r²SCAN run on tetragonal LiN2U (space group #141) finished: shear modulus = 68.9 GPa, Young's modulus = 181 GPa, Poisson ratio = 0.31, density = 8.49 g/cm³, hydrostatic bulk modulus = 161 GPa, universal anisotropy index = 0.23
r²SCAN run on orthorhombic Al2Mn (space group #65) finished: shear modulus = 75.9 GPa, Young's modulus = 180 GPa, Poisson ratio = 0.18, density = 4.21 g/cm³, hydrostatic bulk modulus = 93.9 GPa, universal anisotropy index = 0.11